First-principles data

The (110) surface of Fe2RhCo (P4/mmm) (4.1 Å film) was studied in PW91, where its work function Φ equals 4.5 eV.

Within DFT-PBEsol, trigonal InAlAsSb (P3m1) (remark: doubtful) is found to have a DOS near E_F (about ±0.2 eV) of 0.038 states/eV per atom.